DFT results

PBEsol+D3(BJ) run on ordered Cd0.5Zn0.5Cl2 (C2/m, no. 12), free-standing 2D crystal, 2 ML finished: electron affinity = 3.51 eV
r2SCAN run on (11-20) ordered ZnSe0.5Te0.5 surface (P3m1, no. 156), slab thickness = 6.3 Å finished: electron affinity = 3.32 eV
r2SCAN+D3(BJ) run on 1T-HfSe2, free-standing 2D crystal, 4 ML finished: electron affinity = 5.01 eV
rev-vdW-DF2 run on ordered Hf0.75Zr0.25Se0.25S1.75, free-standing 2D crystal finished: electron affinity = 5.50 eV
PBE run on (100) ordered Hf0.5Ti0.5O2 surface (P-421m, no. 113), slab thickness = 4.8 Å finished: electron affinity = 4.22 eV
vdW-DF-cx run on AgCl, slab cut parallel to the (110) plane, about 10 Å thick, with gold in place of the outermost silver finished: electron affinity = 5.57 eV
HSE03 run on ZnSnSe2 (R3m, no. 160), free-standing 2D crystal, 2 ML (remark: doubtful) finished: electron affinity = 5.85 eV
PBE+D3(BJ) run on (100) ordered Ga0.8Al0.2As surface (Imm2, no. 44), slab thickness = 8.1 Å finished: electron affinity = 3.78 eV
PBE+D3(BJ) run on ZrSSe (P3m1, no. 156), free-standing 2D crystal, 1-layer finished: electron affinity = 5.15 eV
HSE06@PBE run on (11-20) Al2GaSb3 surface (P3m1, no. 156), slab thickness = 8.8 Å finished: electron affinity = 3.78 eV
LDA run on Si6As5P, free-standing 2D crystal (remark: doubtful) finished: electron affinity = 4.20 eV
TPSS run on (11-20) ordered Ga0.75Al0.25As surface (P3m1, no. 156), slab thickness = 10.0 Å finished: electron affinity = 3.88 eV
PBE run on (10-10) CdPbTe2 surface (R-3m, no. 166), slab thickness = 7.8 Å finished: electron affinity = 4.11 eV
HSE06@PBE run on (010) ordered GaP0.4As0.6 surface (Cm, no. 8), slab thickness = 3.9 Å finished: electron affinity = 3.42 eV
r2SCAN run on (11-20) Li5NCl2 surface (R-3m, no. 166), slab thickness = 7.2 Å finished: electron affinity = 1.55 eV
PBE run on (11-20) AlGaO3 surface (R-3, no. 148), slab thickness = 9.9 Å finished: electron affinity = 4.87 eV